Simulation summary

Crystal; Space group; System; expt.; Functional; Remark; Result
Sn2GeSi(11-20); P3m1, #156; 8.6 Å film, hydrogen-capped; -; PBEsol; doubtful: it includes the strain energy of another functional's geometry; surface energy γ relative to the bulk crystal and gas-phase H2 0.163 J m⁻²
SiGe2N4; P21/m; (010) surface, 6.0 Å film; -; HSE06@PBE; -; electron affinity (EA) 4.33 eV
bridgmanite (magnesium metasilicate); Pnma, #62; (001) surface plane, 9.5 Å film; -; LDA; -; surface energy σ 1.79 J m⁻²
MgGeFe4O8; F-43m, #216; neutral oxygen vacancy (next to 3 Fe and 1 Mg), 28-atom cell; -; WC; -; "density of electronic states g(E) within roughly 0.4 eV on either side of the Fermi level 0.434 states/eV per atom; spin polarisation near the Fermi level -68.59 %; M_tot per cell 33.99 μ_B; largest single-site spin moment (m_max) 3.848 μ_B"
GeSi2N4; Cc, #9; neutral silicon vacancy (site 2 of 2), 28-atom cell, from the pure elements; -; LAK; doubtful: it includes the strain energy of another functional's geometry; ΔE_f 9.96 eV
InGa2AlAs4; Cm, #8; -; -; PBE; -; mean atomic volume 25.0 Å3/atom
alpha-CdSO4; Pmn21; (100) surface, 9.9 Å film; -; PBEsol; -; electron affinity (EA) 4.96 eV
aluminum nitride (AlN); F-43m, #216; (110) surface plane, 7.8 Å film; AlN (P63mc): ionisation energy 9.5 eV (air-exposed epitaxial film, unchanged after sputter and anneal, synchrotron ARUPS); LDA; -; valence band maximum below the vacuum level 5.67 eV
silver diphosphide (AgP2); P21/c, #14; (001) surface plane, 3.6 Å film; -; PBEsol; -; surface energy σ 0.81 J m⁻²
RhCo(10-10); R-3m, #166; 6.1 Å film; -; PBEsol; -; magnetic moment per atom 1.29 Bohr magnetons per atom
MnZn2Te3; Cm; Bi substituting for Te (next to 2 Mn and 2 Zn), 1 in 18; -; PBE; -; "M_tot per cell 1 μ_B; largest single-site spin moment (m_max) 4.156 μ_B"
Ga2TeS; -; 2D form; -; LDA; doubtful; valence band maximum below the vacuum level 5.46 eV
Sn3Si; P-4m2; -; -; PBE; -; B_0 44 GPa
InGa2As2Sb; P3m1, #156; substitutional tellurium impurity at the arsenic site (next to 1 Ga and 3 In), 25% Te; -; LDA; -; density of electronic states g(E) within roughly 0.4 eV on either side of the Fermi level 0.263 states/eV per atom
Zn2Al5; C2/m, #12; neutral zinc-on-aluminum antisite (next to 10 Al and 2 Zn), 35-atom cell, Zn-rich; -; MACE-MPA-0 (machine-learned potential); -; ΔE_f 0.12 eV
Sc2GaN3; I4/mmm; (110) surface, 6.6 Å film; -; PBEsol; -; "mean nearest-neighbour (NN) spacing 2.122 Å; slab thickness between the outermost nuclei 4.412 Å; shortest interatomic contact 2.031 Å"
HgMgTe2(11-20); R3m, #160; 9.2 Å film; -; r2SCAN; -; "mean nearest-neighbour (NN) spacing 2.762 Å; slab thickness between the outermost nuclei 7.539 Å; shortest interatomic contact 2.745 Å"
NaAlGe(100); P4/nmm, #129; 8.4 Å film; -; RPBE; -; electron work function 3.12 eV
Co2ZrSi2(100); I4/mmm, #139; 3.7 Å film; -; r2SCAN; doubtful: it includes the strain energy of another functional's geometry; surface energy σ 2.60 J m⁻²
dinickel germanide (Ni2Ge); P63/mmc, #194; -; -; PBEsol; -; mean atomic volume 11.4 Å3/atom
Al2Ga6Te3Se3S2; Pm, #6; -; -; r2SCAN; -; m_h* (harmonic average over directions) 0.380 m_0
HfTaSi4; P21/m, #11; -; -; r2SCAN; -; density of electronic states g(E) within roughly 0.4 eV on either side of the Fermi level 0.369 states/eV per atom
lithium zinc nitride (LiZnN); -; (110) thin film, about 10 Å thick, with In for the outermost Li; -; rSCAN; -; electron affinity (EA) 3.31 eV
hcp yttrium(11-20); P63/mmc, #194; 9.0 Å film; -; PBEsol; -; surface energy σ 1.12 J m⁻²
Te8S(100); C2, #5; 7.4 Å film; -; PBEsol; -; valence band maximum below the vacuum level 4.83 eV
CoNi3Si8; Pm-3m, #221; neutral native silicon interstitial, 24-atom cell, from the pure elements; -; SevenNet-l3i5 (machine-learned potential); -; ΔE_f 3.03 eV
NiTi; P21/m, #11; -; band gap 0 eV (martensite, metallic, no gap); PBE; -; calculated E_gap 0.00 eV
LaCuSb2(100); P4/nmm, #129; 8.7 Å film; -; PBEsol; doubtful; electron work function 3.74 eV
r-boron nitride; R3m, #160; 2D form, 5 layers; BN (cubic, F-43m): electron affinity -0.3 eV; HSE06@PBE; doubtful; electron affinity (EA) 0.89 eV
Ta2W3Mo; Cmm2; -; -; EAM (force field); without LO-TO splitting; top zone-centre optical mode 239 cm^-1
Ta3Mo2C5; C2/m, #12; substitutional zirconium impurity at the tantalum site (site 1 of 2), 1 in 9; -; PET-MAD-S 1.6 (machine-learned potential); -; substitution energy -0.80 eV
ZnCdAl4O8; F-43m; neutral O vacancy (next to 3 Al and 1 Cd), 28-atom cell; -; PBE; -; "mean outward NN displacement Δr around the defect -0.109 Å; max. displacement of host atoms 0.622 Å"